{"formula": "Ca3SiGe5", "sg": "R3", "case": "-2.4% biaxial strain in the (0001) plane, other dimensions held", "xc": "GGA-PBE", "mean distance to the nearest neighbour [Å]": 2.649, "shortest distance from Ge to its first shell of neighbours [Å]": 2.446, "longest distance from Ge to its first shell of neighbours [Å]": 2.523}
{"formula": "AuScSe₂", "sg": "P3m1", "case": "on the lattice of AuGaSe2", "xc": "GGA-PBEsol", "mean distance to the nearest neighbour [Å]": 2.587, "mean distance from the Sc site to its 4 nearest neighbours [Å]": 2.616}
{"formula": "Hf₃TiSSe₇", "case": "two-dimensional crystal", "xc": "GGA-PBEsol", "mean distance to the nearest neighbour [Å]": 2.578, "height between the outermost atoms [Å]": 3.256, "lattice constant a [Å]": 3.645, "lattice constant b [Å]": 12.61, "mean distance from the Ti site to its 6 nearest neighbours [Å]": 2.544}
{"formula": "BaCdF2Cl2", "sg": "R-3m", "xc": "GGA-PBEsol", "remark": "doubtful", "mean distance to the nearest neighbour [Å]": 2.454, "lattice constant c [Å]": 20.08, "mean distance from the Cd site to its 2 nearest neighbours [Å]": 2.360}
{"formula": "AlCl3", "case": "sheet, +1% biaxial strain in its plane", "xc": "GGA-PBE", "mean distance to the nearest neighbour [Å]": 2.354, "height between the outermost atoms [Å]": 2.671, "shortest distance from Cl to its first shell of neighbours [Å]": 2.354, "longest distance from Cl to its first shell of neighbours [Å]": 2.354}
{"formula": "GaNbO₄", "sg": "Pmc2₁", "case": "+2.25% shear strain between [100] and [010]", "xc": "GGA-PBEsol", "mean distance to the nearest neighbour [Å]": 1.831, "shortest distance from O to its first shell of neighbours [Å]": 1.764, "longest distance from O to its first shell of neighbours [Å]": 2.053}
{"formula": "HfPtGe2", "sg": "Pmn21", "case": "+2% biaxial strain in the (001) plane, other dimensions held", "xc": "r²SCAN", "mean distance to the nearest neighbour [Å]": 2.640, "shortest distance from Ge to its first shell of neighbours [Å]": 2.600, "longest distance from Ge to its first shell of neighbours [Å]": 2.897}
{"formula": "BiSc₃Se₂Te₄", "case": "two-dimensional crystal", "xc": "GGA-PBE", "mean distance to the nearest neighbour [Å]": 2.839, "height between the outermost atoms [Å]": 6.917, "lattice constant a [Å]": 4.087, "lattice constant b [Å]": 7.190, "mean distance from the Sc site to its 6 nearest neighbours [Å]": 2.877}
{"formula": "HfZr₂SiO₈", "sg": "R3̄m", "case": "on the lattice of HfZr2TiO8", "xc": "GGA-PBEsol", "mean distance to the nearest neighbour [Å]": 2.068, "mean distance from the Si site to its 8 nearest neighbours [Å]": 2.034}
{"formula": "Mg2ZnO3", "sg": "P-3m1", "case": "+3% uniaxial strain along [0001], other dimensions held", "xc": "GGA-PBE", "mean distance to the nearest neighbour [Å]": 2.149, "shortest distance from Mg to its first shell of neighbours [Å]": 2.137, "longest distance from Mg to its first shell of neighbours [Å]": 2.154}
{"formula": "Mn₂CdZnO₄", "sg": "P4/mmm", "case": "on the lattice of Mg2CdZnO4", "xc": "GGA-PBE", "mean distance to the nearest neighbour [Å]": 2.227, "mean distance from the Mn site to its 6 nearest neighbours [Å]": 2.228}
{"formula": "Li₂Fe₃TeO₈", "sg": "P6₃mc", "case": "+4.5% biaxial strain in the (0001) plane, other dimensions held", "xc": "GGA-PBE", "mean distance to the nearest neighbour [Å]": 2.003, "shortest distance from O to its first shell of neighbours [Å]": 1.909, "longest distance from O to its first shell of neighbours [Å]": 2.224}
{"formula": "3R-GaSe", "case": "+3% biaxial strain in the (0001) plane, other dimensions held", "xc": "PBE+D3(BJ)", "mean distance to the nearest neighbour [Å]": 2.490, "shortest distance from Ga to its first shell of neighbours [Å]": 2.463, "longest distance from Ga to its first shell of neighbours [Å]": 2.518}
{"formula": "Hf₅CN₄", "sg": "C2/m", "case": "-1.5% uniaxial strain along [010], other dimensions held", "xc": "GGA-PBE", "mean distance to the nearest neighbour [Å]": 2.247, "shortest distance from Hf to its first shell of neighbours [Å]": 2.243, "longest distance from Hf to its first shell of neighbours [Å]": 2.309}
{"formula": "Co₂NiCu₂Al₅", "sg": "P4mm", "case": "+1.5% biaxial strain in the (001) plane, other dimensions held", "xc": "GGA-PBEsol", "mean distance to the nearest neighbour [Å]": 2.499, "shortest distance from Cu to its first shell of neighbours [Å]": 2.578, "longest distance from Cu to its first shell of neighbours [Å]": 3.009}
{"formula": "Mg₂CdZn₃O₆", "sg": "P3m1", "case": "+2% biaxial strain in the (11-20) plane, other dimensions held", "xc": "GGA-PBE", "mean distance to the nearest neighbour [Å]": 2.191, "shortest distance from Cd to its first shell of neighbours [Å]": 2.372, "longest distance from Cd to its first shell of neighbours [Å]": 2.392}
{"formula": "BeVMn", "sg": "Ama2", "case": "+1.5% biaxial strain in the (001) plane, other dimensions held", "xc": "GGA-PBEsol", "mean distance to the nearest neighbour [Å]": 2.332, "shortest distance from Mn to its first shell of neighbours [Å]": 2.213, "longest distance from Mn to its first shell of neighbours [Å]": 2.693}
{"formula": "ZrTiO4", "sg": "Pmn21", "case": "+2% biaxial strain in the (001) plane, other dimensions held", "xc": "GGA-PBEsol", "mean distance to the nearest neighbour [Å]": 1.909, "shortest distance from O to its first shell of neighbours [Å]": 1.813, "longest distance from O to its first shell of neighbours [Å]": 2.098}
{"formula": "In₃GaTeSe₃", "sg": "P3m1", "case": "+2.4% biaxial strain in the (0001) plane, other dimensions held", "xc": "PBE+D3(BJ)", "mean distance to the nearest neighbour [Å]": 2.677, "shortest distance from Te to its first shell of neighbours [Å]": 2.811, "longest distance from Te to its first shell of neighbours [Å]": 2.813}
{"formula": "TiSe2", "sg": "P-3m1", "case": "on the lattice of HfSe2", "xc": "PBE+D3(BJ)", "mean distance to the nearest neighbour [Å]": 2.602, "mean distance from the Ti site to its 6 nearest neighbours [Å]": 2.602}
{"formula": "TiMoSSe₃", "sg": "P3m1", "case": "-3% biaxial strain in the (0001) plane, other dimensions held", "xc": "PBE+D3(BJ)", "mean distance to the nearest neighbour [Å]": 2.473, "shortest distance from Se to its first shell of neighbours [Å]": 2.508, "longest distance from Se to its first shell of neighbours [Å]": 2.533}
{"formula": "PbCdBr4", "case": "sheet, +1% biaxial strain in its plane", "xc": "GGA-PBEsol", "mean distance to the nearest neighbour [Å]": 2.822, "height between the outermost atoms [Å]": 3.243, "shortest distance from Br to its first shell of neighbours [Å]": 2.770, "longest distance from Br to its first shell of neighbours [Å]": 3.026}
{"formula": "TaNb₄C₅", "sg": "C2/m", "case": "+3% uniaxial strain along [010], other dimensions held", "xc": "GGA-PBEsol", "mean distance to the nearest neighbour [Å]": 2.218, "shortest distance from C to its first shell of neighbours [Å]": 2.205, "longest distance from C to its first shell of neighbours [Å]": 2.265}
{"formula": "NaYPd10", "sg": "P6/mmm", "case": "+1.6% uniaxial strain along [0001], other dimensions held", "xc": "GGA-PBEsol", "mean distance to the nearest neighbour [Å]": 2.701, "shortest distance from Na to its first shell of neighbours [Å]": 3.009, "longest distance from Na to its first shell of neighbours [Å]": 3.009}